1. (100) Hf<sub>5</sub>ZrN<sub>6</sub> surface (#12), 20.3 Å thick film: GGA-PBEsol E<sub>vac</sub> − E<sub>F</sub> 2.40 eV
2. NaFeAs (sodium iron arsenide) (#129), neutral H interstitial, vs. pure elements, 24 atoms/cell: PET-OMat-S (machine-learned potential) energy of formation 0.46 eV
3. MgS (magnesium sulphide) (#186), neutral Mg vacancy (site 1 of 2), simulation box of 32 atoms: PBE+D3 net μ<sub>spin</sub> per cell 2 μB, maximum atom-resolved spin moment 0.586 μB
4. ZrPt<sub>2</sub>Se<sub>3</sub>Te<sub>3</sub> (#8): r2SCAN+D3(BJ) average spacing between neighboring layers 6.035 Å